[r2SCAN meta-GGA] Ti6Ni17Ge7 (No. 107): net magnetic moment = 0.0 μB/atom
[r2SCAN+rVV10] TlIn2F7 (Cmmm): calculated band gap = 4.3 eV
[r2SCAN+rVV10] K4Hg2PoSe (R-3m): density = 5.31 g/cm³, energy above competing phases = 20 meV/atom, cohesive energy = 2.16 eV/atom
[r2SCAN meta-GGA] Sc2Ti3B2C4 (No. 194), (0001) slab: surface energy = 3.3 J/m2
[RPBE] MnAu3Sn4 (No. 164), (10-13) slab: adsorption energy of H by RPBE = 0.18 eV, adsorption energy of CO by RPBE = -0.68 eV, adsorption energy of H less that of CO by RPBE = 0.85 eV
[r2SCAN meta-GGA] Ba5W4O15 (No. 164), (0001) slab (remark: on (0001), next to Ba and O): barrier to splitting gaseous H2 in r2SCAN = 2.41 eV, transition-state energy for splitting H2 in r2SCAN = 2.41 eV
[r2SCAN+rVV10] MgAl2ON2HF (No. 164): shear modulus = 33 GPa, Young's modulus = 86 GPa
[DD-r2SCANH with spin-orbit coupling] ordered Hg0.375Zn0.625SnP2 (No. 5): calculated band gap = 1.2 eV